Computed values

* amorphous indium-zinc oxide (2:1 In:Zn), O atom (bonded to 1 In and 2 Zn; 3.46 Å from the defect) at an O vacancy with one H 2.8 Å away (charge -1; as H on metal; the missing O was bonded to 3 In; the metals nearest to the vacant site are In at 1.4 Å, Zn at 2.0 Å, Zn at 2.4 Å, In at 2.5 Å and Zn at 3.2 Å): HSE06 on r²SCAN geometries (remark: such values missed their lab check; a learned potential made the glass; the structure isn't a minimum in HSE06; it may ionize in a larger cell; metals trap two of the electrons, and in HSE06 such forms are almost never as stable as charge +1) quadrupole coupling C_Q of ¹⁷O 4.90 MHz
* amorphous Ga-Zn oxide (Ga:Zn = 5:1), O atom (neighbours Ga at 1.81 Å (which has 4 O), Ga at 1.89 Å (5 O), Ga at 2.03 Å (5 O); 2.26 Å from the defect) at an O vacancy (charge +2; the missing O was bonded to 3 Ga; nearest metals Ga at 2.2 Å, Ga at 2.5 Å, Ga at 2.6 Å, Ga at 3.1 Å and Zn at 3.1 Å): HSE06 on r²SCAN geometries (remark: such values missed their lab check; a learned potential made the glass) quadrupole coupling C_Q of ¹⁷O 4.90 MHz, field-gradient asymmetry η 0.60
* amorphous In-Ga oxide (In:Ga = 2:1), O atom (bonded to 2 In and 2 Ga; 3.10 Å from the defect) at an O vacancy (charge +2; the missing O was bonded to 2 In and 1 Ga; nearest metals In at 2.2 Å, In at 2.2 Å, Ga at 2.9 Å, In at 3.1 Å and Ga at 3.2 Å): LAK on r²SCAN geometries (remark: such values missed their lab check; a learned potential made the glass) quadrupole coupling C_Q of ¹⁷O 4.32 MHz
* amorphous indium gallium zinc oxide with an atomic ratio of In:Ga:Zn = 3:1:1, O atom (bonded to 2 In and 1 Ga; 3.26 Å from the defect) at an O vacancy with one H 3.9 Å away (charge -1; as H on metal; the missing O was bonded to 2 In and 1 Zn; the metals nearest to the vacant site are Ga at 1.1 Å, Zn at 1.8 Å, Zn at 2.0 Å, In at 3.3 Å and Zn at 3.4 Å): LAK on r²SCAN geometries (remark: such values missed their lab check; a learned potential made the glass; it may ionize in a larger cell; metals trap two of the electrons, and in HSE06 such forms are almost never as stable as charge +1) quadrupole coupling C_Q of ¹⁷O -3.49 MHz
* amorphous indium gallium zinc oxide with an atomic ratio of In:Ga:Zn = 1:1:2, O atom (bonded to 1 Ga and 2 Zn; 2.93 Å from the defect) at an O vacancy (charge 0; the missing O was bonded to 2 Ga and 1 Zn; nearest metals Zn at 1.5 Å, Ga at 1.8 Å, Ga at 2.1 Å, Zn at 3.1 Å and Zn at 3.3 Å): HSE06 on r²SCAN geometries (remark: such values missed their lab check; a learned potential made the glass; includes a lasting rearrangement of the glass) quadrupole coupling C_Q of ¹⁷O 4.22 MHz
* amorphous Ga-Zn oxide (Ga:Zn = 1:1), O atom (bonded to 2 Ga and 1 Zn at 1.87 to 1.97 Å), defect-free, quenched sample 3: HSE06 on r²SCAN geometries (remark: such values missed their lab check; a learned potential made the glass) quadrupole coupling C_Q of ¹⁷O 4.15 MHz
* amorphous indium gallium zinc oxide with an atomic ratio of In:Ga:Zn = 1:4:1, O atom (bonded to 1 In, 1 Ga and 1 Zn; 3.75 Å from the defect) at an O vacancy (charge 0; the missing O was bonded to 1 Ga and 2 Zn; nearest metals Zn at 1.5 Å, Ga at 1.7 Å, Zn at 1.9 Å, Ga at 3.2 Å and In at 3.6 Å): LAK on r²SCAN geometries (remark: such values missed their lab check; a learned potential made the glass; includes a lasting rearrangement of the glass) quadrupole coupling C_Q of ¹⁷O 4.95 MHz
* amorphous In-Ga-Zn oxide (In:Ga:Zn = 2:3:1), O atom (bonded to 1 In, 1 Ga and 1 Zn; 2.51 Å from the defect) at an O vacancy holding one H (charge -1; as H on metal; the missing O was bonded to 1 In, 1 Ga and 1 Zn; nearest metals In at 1.8 Å, Zn at 2.1 Å, Ga at 2.3 Å, In at 3.2 Å and In at 3.3 Å): r2SCAN meta-GGA (remark: such values missed their lab check; a learned potential made the glass; it may ionize in a larger cell; metals trap two of the electrons, and in HSE06 such forms are almost never as stable as charge +1; includes a lasting rearrangement of the glass; the sign means little, as η is near 1) quadrupole coupling C_Q of ¹⁷O -3.31 MHz, field-gradient asymmetry η 0.97
* amorphous indium-gallium oxide (1:5 In:Ga), O atom (bonded to 3 Ga; 2.92 Å from the defect) at an O vacancy holding one H (charge +1; as H on metal; the missing O was bonded to 3 Ga; nearest metals Ga at 1.7 Å, Ga at 2.1 Å, Ga at 2.2 Å, Ga at 3.4 Å and Ga at 3.6 Å): HSE06 on r²SCAN geometries (remark: such values missed their lab check; a learned potential made the glass; the structure isn't a minimum in HSE06) quadrupole coupling C_Q of ¹⁷O 6.33 MHz
* amorphous gallium-zinc oxide (2:1 Ga:Zn), O atom (bonded to 2 Ga and 1 Zn; 3.70 Å from the defect) at interstitial H (charge -1; as a hydroxyl; nearest metals Ga at 2.2 Å, Ga at 2.2 Å, Zn at 2.4 Å, Ga at 2.9 Å and Ga at 3.1 Å): HSE06 on r²SCAN geometries (remark: such values missed their lab check; a learned potential made the glass; metals trap two of the electrons) quadrupole coupling C_Q of ¹⁷O 5.36 MHz
* amorphous indium-zinc oxide (1:3 In:Zn), O atom (bonded to 1 In and 3 Zn at 2.00 to 2.15 Å), non-defective cell, melt-quench realization 7: HSE06 on r²SCAN geometries (remark: such values missed their lab check; a learned potential made the glass) quadrupole coupling C_Q of ¹⁷O 3.58 MHz
* amorphous indium gallium zinc oxide with an atomic ratio of In:Ga:Zn = 5:1:6, O atom (neighbours Zn at 1.97 Å (which has 4 O), In at 2.20 Å (3 O), In at 2.23 Å (6 O), In at 2.41 Å (6 O); 2.62 Å from the defect) at an O vacancy (charge 0; the missing O was bonded to 1 In and 2 Zn; nearest metals In at 1.3 Å, Zn at 1.7 Å, Zn at 2.7 Å, Zn at 2.8 Å and Zn at 3.2 Å): HSE06 on r²SCAN geometries (remark: such values missed their lab check; a learned potential made the glass; includes a lasting rearrangement of the glass; the sign means little, as η is near 1) quadrupole coupling C_Q of ¹⁷O 0.73 MHz, field-gradient asymmetry η 0.98